Calculated properties

[optB88-vdW//rev-vdW-DF2] reaction Ru(chd)(CO)* → Ru(chd)* + CO* on Ru(10-15), chd: 1,3-cyclohexadiene (remark: the same calculation in rev-vdW-DF2 missed its lab check): forward barrier Ea,fwd, referenced to the adsorbed reactant = 0.01 eV
[optB88-vdW//rev-vdW-DF2] SiCl₄* → SiCl₃* + Cl* on Ir(111) (remark: the same calculation in rev-vdW-DF2 missed its lab check; the saddle is mainly another motion than the bond's breaking): forward barrier Ea,fwd, referenced to the adsorbed reactant = 0.64 eV, Ea,app (from the gas-phase reactant) = 0.05 eV
[optB88-vdW//rev-vdW-DF2] Ti(HBr)(NH)Br* → Ti(NH)Br* + HBr* on N/Ti-terminated TiN(100) (remark: the same calculation in rev-vdW-DF2 missed its lab check; freeing the products takes more than this barrier; a reactant or product has no intact minimum): forward barrier Ea,fwd, referenced to the adsorbed reactant = 0.14 eV
[RPBE//rev-vdW-DF2] surface reaction NH₃* → NH₂* + H* over Rh(111) in the presence of 1.3 adsorbed acac groups per nm², 1.57 nm² cell, acac: acetylacetonate: forward barrier Ea,fwd, referenced to the adsorbed reactant = 1.53 eV, reverse Ea relative to isolated adsorbed products = 1.10 eV
[RPBE//rev-vdW-DF2] the reaction CH2NH* → CH2* + NH* on Si-terminated IrSi(011) (axes b < a < c): forward barrier Ea,fwd, referenced to the adsorbed reactant = 1.69 eV, Ea,app (from the gas-phase reactant) = 0.73 eV
[r²SCAN+rVV10//rev-vdW-DF2] the reaction Al(acac)I2* → AlI2* + acac* on Al/Co-terminated CoAl(110), acac: acetylacetonate (remark: the same calculation in rev-vdW-DF2 missed its lab check; an adsorbate has partly split; the program warned about an electronic state; the barrier may be far too high, as the path may not begin at the reactant's lowest pose; the slab's lower magnetic state isn't used): forward barrier Ea,fwd, referenced to the adsorbed reactant = 1.62 eV
[r²SCAN+rVV10//rev-vdW-DF2] breakdown of P2 already adsorbed on mixed aluminum/scandium-terminated Al₃Sc(111) into 2 adsorbed phosphorus atoms (remark: the same calculation in rev-vdW-DF2 missed its lab check): forward barrier Ea,fwd, referenced to the adsorbed reactant = 0.52 eV
[RPBE//rev-vdW-DF2] the reaction cyclo[CH2CHCHCHCHCH]* → C6H6* + H* on Mo(321): forward barrier Ea,fwd, referenced to the adsorbed reactant = 0.30 eV
[optB88-vdW//rev-vdW-DF2] CH₃NH(ads) → CH₃(ads) + NH(ads) on RuAl(100) with Al termination (remark: the same calculation in rev-vdW-DF2 missed its lab check): forward barrier Ea,fwd, referenced to the adsorbed reactant = 2.21 eV
[r²SCAN+rVV10//rev-vdW-DF2] reaction Al(iPr-amd)I2* → AlI2* + iPr-amd* on Al-terminated θ-CuAl2(001), iPr-amd: N,N'-diisopropylacetamidinate (remark: the same calculation in rev-vdW-DF2 missed its lab check; the saddle has no imaginary mode on a rigid slab; the surface itself rearranges; further bonds break past the saddle): forward barrier Ea,fwd, referenced to the adsorbed reactant = 1.58 eV, Ea,app (from the gas-phase reactant) = 0.09 eV
[optB88-vdW//rev-vdW-DF2] reaction Ni(iPr-dad)2* → Ni(iPr-dad)* + iPr-dad* on Al/Ni-terminated NiAl(110), iPr-dad: 1,4-diisopropyl-1,4-diazabutadiene (remark: the same calculation in rev-vdW-DF2 missed its lab check; DFT didn't follow the whole path): forward barrier Ea,fwd, referenced to the adsorbed reactant = 0.65 eV, Ea,app (from the gas-phase reactant) = -0.73 eV
[RPBE//rev-vdW-DF2] the reaction BHCl2* → BHCl* + Cl* on Cu(111) (remark: the reactant is unbound in this method, so this means little): forward barrier Ea,fwd, referenced to the adsorbed reactant = 0.25 eV
[RPBE//rev-vdW-DF2] surface dissociation step CHNC(CH₃)NC* + * → CNC(CH₃)NC* + H* on Co/Si-terminated CoSi(100): forward barrier Ea,fwd, referenced to the adsorbed reactant = 0.52 eV
[RPBE//rev-vdW-DF2] the reaction HCl* → Cl* + H* on Si-terminated tetragonal MoSi2(112) precovered with 3.2 Cl per nm², 1.24 nm² cell: forward barrier Ea,fwd, referenced to the adsorbed reactant = 0.44 eV, reverse Ea relative to isolated adsorbed products = 1.58 eV, ΔETS relative to the clean surface (gas-phase reference for both) = 0.12 eV
[r²SCAN+rVV10//rev-vdW-DF2] SiCl₃CH₃* → SiCl₂CH₃* + Cl* on W(110) (remark: the same calculation in rev-vdW-DF2 missed its lab check): forward barrier Ea,fwd, referenced to the adsorbed reactant = 0.16 eV, Ea,app (from the gas-phase reactant) = -0.62 eV
[r²SCAN+rVV10//rev-vdW-DF2] reaction SiH2Cl* → SiH2* + Cl* on Si-terminated ZrSi2(021) (axes c < a < b) (remark: the same calculation in rev-vdW-DF2 missed its lab check; the barrier may be too low, as DFT didn't follow the whole path): forward barrier Ea,fwd, referenced to the adsorbed reactant = 0.34 eV
[RPBE//rev-vdW-DF2] SiF₂I₂(ads) → SiF₂I(ads) + I(ads) on Si-terminated PtSi(011) (axes b < a < c) (remark: the barrier may be too low, as DFT didn't follow the whole path; the reactant is unbound in this method, so this means little): forward barrier Ea,fwd, referenced to the adsorbed reactant = 0.27 eV
[r²SCAN+rVV10//rev-vdW-DF2] *SiH₂I → *SiH₂ + *I on C54-TiSi₂(111) (Si-terminated) (remark: the same calculation in rev-vdW-DF2 missed its lab check): forward barrier Ea,fwd, referenced to the adsorbed reactant = 0.07 eV
[rev-vdW-DF2] decomposition of adsorbed Mo(C₆H₆)(NH₂) to adsorbed Mo(NH₂) and C₆H₆ over the Mo/N-terminated (001) surface of β-Mo₂N (remark: this method missed its lab check; DFT didn't follow the whole path): forward barrier Ea,fwd, referenced to the adsorbed reactant = 0.93 eV
[r²SCAN+rVV10//rev-vdW-DF2] dissociation of CH₂CH* into C₂H₂* and H* on the Si-terminated TiSi(210) surface (lattice parameters b < c < a) (remark: the same calculation in rev-vdW-DF2 missed its lab check): forward barrier Ea,fwd, referenced to the adsorbed reactant = 0.79 eV
[r²SCAN+rVV10//rev-vdW-DF2] reaction Rh(acac)(CO)2* → Rh(CO)2* + acac* on Si-terminated MnP-type RhSi(011) (axes b < a < c), acac: acetylacetonate (remark: the same calculation in rev-vdW-DF2 missed its lab check): forward barrier Ea,fwd, referenced to the adsorbed reactant = 0.17 eV, Ea,app (from the gas-phase reactant) = -3.12 eV
[optB88-vdW//rev-vdW-DF2] Ta(NH₂)Cl₅(ads) → TaCl₅(ads) + NH₂(ads) on ε-TaN(101̄1) (N termination) (remark: the same calculation in rev-vdW-DF2 missed its lab check; further bonds break past the saddle): forward barrier Ea,fwd, referenced to the adsorbed reactant = 0.46 eV
[rev-vdW-DF2] surface reaction AlFI* → AlI* + F* on the Al-terminated γ-TiAl(110) surface (remark: this method missed its lab check): forward barrier Ea,fwd, referenced to the adsorbed reactant = 0.54 eV
[r²SCAN+rVV10//rev-vdW-DF2] the reaction CH3CH* → CH2CH* + H* on Ru/Si-terminated CsCl-type RuSi(110) (remark: the same calculation in rev-vdW-DF2 missed its lab check): forward barrier Ea,fwd, referenced to the adsorbed reactant = 0.33 eV